{"formula": "La2Sr29O32", "sg": "#139", "case": "(0 0 1) slab", "xc": "r²SCAN", "surface energy [J/m²]": 0.61}